Calculations on orthorhombic NiPt3Ag2Cu2Al8 [Fmm2] with r²SCAN yield a density of states within about 0.4 eV of the Fermi level of 0.280 states/eV per atom and an energy of mixing from Pt2AgCuAl4 and Ni2AgCuAl4 in the Pmm2 structure of 11.23 meV/atom.
With r²SCAN, we obtain for a neutral As-on-P antisite defect (site 2 of 2) in monoclinic ordered GaP0.25As0.75 [Pm] (32-atom supercell, referenced to the pure elements) (remark: doubtful: it includes the strain energy of another functional's geometry) a formation energy of 0.1 eV.